nickel metavanadate (P-31m); r2SCAN+U; closest V–O contact distance 1.86 angstrom; closest Ni–O contact distance 2.07 angstrom